First-principles data

According to r²SCAN+rVV10, H2 adsorbed on a full inhibitor layer of butylamine (bound by BuNH2 → C4H10N* + ½ H2; 5.6 per nm²) on bare TiN(100) (1.78 nm² cell) has a shift in the slab cell's dipole moment caused by adsorption (positive end towards vacuum counted as positive) of 0.00 e Å, a work function change upon adsorption of 0.00 eV, a zero-point energy correction to the adsorption energy of 0.15 eV and a ΔS_ads (harmonic, 250 °C, 1 bar) of -115 J/(mol K).
According to optB88-vdW//r²SCAN+rVV10, the reaction Mo(MeCp)(CO)2(NO) → Mo(MeCp)(CO)(NO)* + CO (Mo(MeCp)(CO)2(NO) = dicarbonyl(methylcyclopentadienyl)(nitrosyl)molybdenum) at a full inhibitor layer of acetic acid (bound by AcOH + OH* → C2H3O2* + H2O; 3.4 per nm²), less one molecule per cell, on amorphous SiO2 with 4.1 OH per nm² (1.45 nm² cell) (remark: not checked against measurements; an unconfirmed saddle; one patch of a glass that a learned potential made; the slab has a lower form) has an apparent activation energy relative to the separated reactants of 0.80 eV, an energy barrier with respect to the adsorbed state of 1.75 eV and a shift of the transition-state energy by the inhibitor, inhibited less uninhibited surface, each at its best site of 0.13 eV.